Simulation summary

- reaction Ru(acac)2(CO)2* → Ru(acac)2(CO)* + CO* on Ru(0001) precovered with 5.7 NH per nm², 1.59 nm² cell, acac: acetylacetonate: r2SCAN+rVV10//rev-vdW-DF2 (remark: the same calculation in rev-vdW-DF2 missed its lab check on clean surfaces' barriers) activation barrier relative to the adsorbed reactant 0.27 eV
- reaction Rh(EtCp)(chd)* → Rh(cyclo[C(CHCH3)CHCHCHCH])(chd)* + H* on Rh(111) precovered with 7.6 O per nm², 1.57 nm² cell, chd: 1,3-cyclohexadiene: rev-vdW-DF2 (remark: this method missed its lab check on clean surfaces' barriers; the layer rearranges into a lower form than its reference; includes a transfer of charge that depends on the cell, and is probably overstated; the layer has a lower arrangement that the search missed; the barrier may be too high, as the path starts above the reactants' lowest state; counts from the reactant's rearranged layer; the top may be too high, as its layer is in a higher form than the reactant's; the search may have missed a lower arrangement of the layer) activation barrier relative to the adsorbed reactant 0.70 eV
- fragmentation of surface-bound CoH(PF3)4 into CoH(PF3)3 and PF3 adsorbates on Si-terminated CoSi2(111) after preadsorption of 8.1 × 10¹⁴ H atoms/cm², 1.49 nm² of surface per periodic cell: r2SCAN+rVV10//rev-vdW-DF2 (remark: the same calculation in rev-vdW-DF2 missed its lab check on clean surfaces' barriers; the layer has a lower arrangement that the search missed; only an estimate, as no saddle converged) activation barrier relative to the adsorbed reactant 1.75 eV, transition-state energy relative to the gas-phase reactant 1.01 eV, TS energy shift, covered minus clean surface, gas-referenced -0.28 eV